Q: What does r2SCAN+SOC give for Nb substituting for V (14-fold site) in V3Cr (P4/mmm) (1 in 24)?
A: The N(E) within ~0.4 eV of EF is 1.314 states/eV per atom.